DFT results

Task: estimate the r²SCAN+rVV10 result for C₂₂H₂₆N₄O₂S₂ (space group P-1).
Answer: average atomic basin volume of carbon from Bader analysis 9.3 Å^3, average atomic basin volume of hydrogen from Bader analysis 6.0 Å^3, average atomic basin volume of oxygen from Bader analysis 18.2 Å^3, average atomic basin volume of nitrogen from Bader analysis 13.2 Å^3 and average atomic basin volume of sulfur from Bader analysis 32.3 Å^3

Task: estimate the r²SCAN+rVV10 result for Cs₃Sb₂I₉ (cesium antimony iodide) (space group P-3m1).
Answer: average atomic basin volume of cesium from Bader analysis 42.7 Å^3, average atomic basin volume of antimony from Bader analysis 22.6 Å^3 and average atomic basin volume of iodine from Bader analysis 50.9 Å^3

Q: What does r2SCAN give for CsTl₂(CO₃)₂ (space group P-1)?
A: The average atomic basin volume of cesium from Bader analysis is 36.6 Å^3, the average atomic basin volume of thallium from Bader analysis is 24.1 Å^3, the average atomic basin volume of carbon from Bader analysis is 3.3 Å^3 and the average atomic basin volume of oxygen from Bader analysis is 16.0 Å^3.

Q: What does r²SCAN+rVV10 give for K3La2PuS6 (space group C2/m)?
A: The average atomic basin volume of potassium from Bader analysis is 21.3 Å^3, the average atomic basin volume of lanthanum from Bader analysis is 21.4 Å^3, the average atomic basin volume of plutonium from Bader analysis is 21.0 Å^3 and the average atomic basin volume of sulfur from Bader analysis is 34.8 Å^3.

Q: What does r2SCAN give for Sr4Al6WO16 (space group I-43m)?
A: The average atomic basin volume of strontium from Bader analysis is 18.7 Å^3, the average atomic basin volume of aluminum from Bader analysis is 3.5 Å^3, the average atomic basin volume of tungsten from Bader analysis is 12.3 Å^3 and the average atomic basin volume of oxygen from Bader analysis is 19.8 Å^3.

Task: estimate the r2SCAN result for Y₄NiAl₁₂ (space group Im-3m).
Answer: average atomic basin volume of yttrium from Bader analysis 15.8 Å^3, average atomic basin volume of nickel from Bader analysis 26.4 Å^3 and average atomic basin volume of aluminum from Bader analysis 18.7 Å^3

Task: estimate the r2SCAN result for Ti3BiN (space group Cmcm).
Answer: average atomic basin volume of titanium from Bader analysis 12.0 Å^3, average atomic basin volume of bismuth from Bader analysis 31.7 Å^3 and average atomic basin volume of nitrogen from Bader analysis 12.3 Å^3

Q: What does r²SCAN+U give for Co₂InSnO₆ (space group R3)?
A: The average atomic basin volume of cobalt from Bader analysis is 8.4 Å^3, the average atomic basin volume of indium from Bader analysis is 11.7 Å^3, the average atomic basin volume of tin from Bader analysis is 10.2 Å^3 and the average atomic basin volume of oxygen from Bader analysis is 11.8 Å^3.

Task: estimate the r²SCAN+rVV10 result for Na₂MnTe₃ (space group C2/m).
Answer: average atomic basin volume of sodium from Bader analysis 10.1 Å^3, average atomic basin volume of manganese from Bader analysis 12.6 Å^3 and average atomic basin volume of tellurium from Bader analysis 44.5 Å^3

Task: estimate the r2SCAN result for Sc₄Au₃Ge (space group R-3m).
Answer: average atomic basin volume of scandium from Bader analysis 11.3 Å^3, average atomic basin volume of gold from Bader analysis 27.2 Å^3 and average atomic basin volume of germanium from Bader analysis 28.2 Å^3

Q: What does r2SCAN give for Ba₂AlSn₂F₁₁ (space group P3₂)?
A: The average atomic basin volume of barium from Bader analysis is 25.1 Å^3, the average atomic basin volume of aluminum from Bader analysis is 3.0 Å^3, the average atomic basin volume of tin from Bader analysis is 21.6 Å^3 and the average atomic basin volume of fluorine from Bader analysis is 14.6 Å^3.

Q: What does r2SCAN give for Sr2ScNi3As4 (space group P-4m2)?
A: The average atomic basin volume of strontium from Bader analysis is 17.7 Å^3, the average atomic basin volume of scandium from Bader analysis is 11.6 Å^3, the average atomic basin volume of nickel from Bader analysis is 15.3 Å^3 and the average atomic basin volume of arsenic from Bader analysis is 23.7 Å^3.

Q: What does r2SCAN give for Pd₁₂Ag₃Ge (space group P4/mmm)?
A: The average atomic basin volume of palladium from Bader analysis is 15.5 Å^3, the average atomic basin volume of silver from Bader analysis is 15.0 Å^3 and the average atomic basin volume of germanium from Bader analysis is 13.1 Å^3.

Task: estimate the r²SCAN+U result for BaFe2F8 (space group C2).
Answer: average atomic basin volume of barium from Bader analysis 24.0 Å^3, average atomic basin volume of iron from Bader analysis 7.2 Å^3 and average atomic basin volume of fluorine from Bader analysis 14.1 Å^3

Task: estimate the r2SCAN result for Ir₂PdSn₄ (space group R-3m).
Answer: average atomic basin volume of iridium from Bader analysis 23.2 Å^3, average atomic basin volume of palladium from Bader analysis 19.9 Å^3 and average atomic basin volume of tin from Bader analysis 19.5 Å^3

Q: What does r2SCAN give for TiMn₂GaC₂ (space group P6₃/mmc)?
A: The average atomic basin volume of titanium from Bader analysis is 7.7 Å^3, the average atomic basin volume of manganese from Bader analysis is 9.9 Å^3, the average atomic basin volume of gallium from Bader analysis is 17.0 Å^3 and the average atomic basin volume of carbon from Bader analysis is 10.6 Å^3.

Q: What does r2SCAN give for B4 magnesium oxide?
A: The average atomic basin volume of magnesium from Bader analysis is 5.0 Å^3 and the average atomic basin volume of oxygen from Bader analysis is 18.5 Å^3.

Q: What does r²SCAN+U give for FrK₂VO₄ (space group I-42m)?
A: The average atomic basin volume of francium from Bader analysis is 38.8 Å^3, the average atomic basin volume of potassium from Bader analysis is 20.3 Å^3, the average atomic basin volume of vanadium from Bader analysis is 7.8 Å^3 and the average atomic basin volume of oxygen from Bader analysis is 19.1 Å^3.

Task: estimate the r²SCAN+rVV10 result for Cs₃RhI₆ (space group C2/m).
Answer: average atomic basin volume of cesium from Bader analysis 41.0 Å^3, average atomic basin volume of rhodium from Bader analysis 16.4 Å^3 and average atomic basin volume of iodine from Bader analysis 50.0 Å^3

Task: estimate the r2SCAN result for SrLa₂Pd₄Ge₄ (space group Immm).
Answer: average atomic basin volume of strontium from Bader analysis 18.6 Å^3, average atomic basin volume of lanthanum from Bader analysis 22.3 Å^3, average atomic basin volume of palladium from Bader analysis 22.2 Å^3 and average atomic basin volume of germanium from Bader analysis 21.4 Å^3

Task: estimate the r2SCAN result for Mn₂Au₃Al₃ (space group P6₃/mcm).
Answer: average atomic basin volume of manganese from Bader analysis 11.6 Å^3, average atomic basin volume of gold from Bader analysis 29.8 Å^3 and average atomic basin volume of aluminum from Bader analysis 8.4 Å^3

Q: What does r2SCAN give for CaPt₄Au (space group F-43m)?
A: The average atomic basin volume of calcium from Bader analysis is 11.9 Å^3, the average atomic basin volume of platinum from Bader analysis is 18.5 Å^3 and the average atomic basin volume of gold from Bader analysis is 20.6 Å^3.

Q: What does r2SCAN give for HfZr12In3 (space group P4/mmm)?
A: The average atomic basin volume of hafnium from Bader analysis is 24.7 Å^3, the average atomic basin volume of zirconium from Bader analysis is 20.8 Å^3 and the average atomic basin volume of indium from Bader analysis is 29.0 Å^3.

Task: estimate the r2SCAN result for La₂Pd₄GaAs₃ (space group P-4m2).
Answer: average atomic basin volume of lanthanum from Bader analysis 21.6 Å^3, average atomic basin volume of palladium from Bader analysis 19.2 Å^3, average atomic basin volume of gallium from Bader analysis 15.7 Å^3 and average atomic basin volume of arsenic from Bader analysis 19.7 Å^3

Task: estimate the r2SCAN result for ThAs₂ (thorium diarsenide) (space group Pnma).
Answer: average atomic basin volume of thorium from Bader analysis 21.8 Å^3 and average atomic basin volume of arsenic from Bader analysis 25.5 Å^3

Q: What does r²SCAN+rVV10 give for Cs2CdCl3F (space group Immm)?
A: The average atomic basin volume of cesium from Bader analysis is 36.7 Å^3, the average atomic basin volume of cadmium from Bader analysis is 15.3 Å^3, the average atomic basin volume of chlorine from Bader analysis is 32.0 Å^3 and the average atomic basin volume of fluorine from Bader analysis is 17.2 Å^3.

Q: What does r2SCAN give for Lu₅Co₄Si₁₄ (space group P2₁/c)?
A: The average atomic basin volume of lutetium from Bader analysis is 13.7 Å^3, the average atomic basin volume of cobalt from Bader analysis is 13.3 Å^3 and the average atomic basin volume of silicon from Bader analysis is 16.6 Å^3.

Task: estimate the r2SCAN result for Li₂Ag₄InGa (space group P4/mmm).
Answer: average atomic basin volume of lithium from Bader analysis 3.5 Å^3, average atomic basin volume of silver from Bader analysis 22.2 Å^3, average atomic basin volume of indium from Bader analysis 21.4 Å^3 and average atomic basin volume of gallium from Bader analysis 16.3 Å^3

Task: estimate the r2SCAN result for Mg₂Pd₃P₂ (space group C2/m).
Answer: average atomic basin volume of magnesium from Bader analysis 6.0 Å^3, average atomic basin volume of palladium from Bader analysis 19.5 Å^3 and average atomic basin volume of phosphorus from Bader analysis 20.1 Å^3

Task: estimate the r²SCAN+U result for NiPd₂F₈ (space group C2/m).
Answer: average atomic basin volume of nickel from Bader analysis 8.6 Å^3, average atomic basin volume of palladium from Bader analysis 12.5 Å^3 and average atomic basin volume of fluorine from Bader analysis 12.6 Å^3

Q: What does r2SCAN give for La3Au2Al7 (space group R-3m)?
A: The average atomic basin volume of lanthanum from Bader analysis is 23.1 Å^3, the average atomic basin volume of gold from Bader analysis is 28.8 Å^3 and the average atomic basin volume of aluminum from Bader analysis is 17.9 Å^3.

Q: What does r2SCAN give for HgZnS₂ (space group Pmc2₁)?
A: The average atomic basin volume of mercury from Bader analysis is 24.4 Å^3, the average atomic basin volume of zinc from Bader analysis is 13.4 Å^3 and the average atomic basin volume of sulfur from Bader analysis is 26.2 Å^3.